monoclinic HfO2 in P21/c, Sc on Hf's site next to interstitial H, net spin 1 μB at charge -1 and 0 μB at charge -2
functional: DFT-HSE06
remark: one charge is never the lowest (negative U); the pair isn't bound at some charges; such values missed their lab check
Franck–Condon energy E_FC in final charge state -1, from the ground-state geometry of initial charge state -2: 1.82 eV